First-principles data

orthorhombic ordered LaAl₂Sn₁.₅Si₀.₅ (#38)
functional: DFT-PBEsol
electronic density of states near the Fermi level (within about 0.4 eV): 0.601 states/eV per atom
maximum zone-centre phonon frequency ω_max of the modelled cell: 351.5 cm^-1